r2SCAN meta-GGA predicts that LaY2ScSe4 (P2/m, no. 10) has a unscreened plasma energy of free electrons of 5.38 eV, a least unscreened plasma energy over polarisations of 5.28 eV, a lowest plasmon of 16.40 eV, a plasmonic quality −ε1/ε2 at 633 nm of 1.1, a sunlight absorbed by an opaque piece of 37 % and a daylight through a 10 nm film of 73 %.